Formula; Symmetry; Case; Functional; DOS within ~0.4 eV of E_F [states/eV per atom]
Pt5Se8Te2; P-3m1; -; HSE06+D3(BJ); 0.219
Ti3RuPd4; P4/mmm, #123; neutral Ti vacancy (V_Ti) (14-fold site), supercell of 32 atoms; SOGGA; 0.612
D03 Cu3Al; -; Sb atom occupying an Al lattice site (Sb_Al), 1 in every 8 substituted; HSE03; 0.235
Hf6NiTe2; P31m, #157; P atom occupying a Te lattice site (P_Te), 1 in every 6 substituted; optB88-vdW; 0.633
Hf2PtAl2; P4/mbm, #127; -; r²SCAN; 0.354
Ni2AuCuSn4; P-3m1, #164; -; r2SCAN+SOC; 0.422
Ti3NbCo8; Cm, #8; neutral Ti vacancy (V_Ti) (next to 12 Co, 3 Nb and 1 Ti), supercell of 36 atoms; r2SCAN+rVV10; 1.305
La4IrSe2S; P2/m; neutral S-on-Se antisite (site 2 of 2), 32-atom cell; r2SCAN+D3(BJ)-ATM; 0.649